Compound	Space group	Method	Result
Nd$_2$CuSnO$_6$	P2$_1$/m, #11	r2SCAN	ΔE$_f$ -2.57 eV/atom
Bi$_4$Sb$_3$Te(10$\bar{1}$) surface	Pm, #6	RPBE	surface energy 0.15 J m⁻²
BaCe$_2$O$_4$(001) surface	Pnma, #62	r2SCAN	surface energy 0.67 J m⁻²
Cs$_{16}$Hg$_7$SnI$_8$Br$_{24}$	Cm, #8	HSE06	computed E$_g$^dir 2.81 eV; computed band gap including spin-orbit coupling 2.71 eV; crystal density 4.15 g/cc; decomposition energy ΔE$_d$ (compound minus competing phases) 9 meV per atom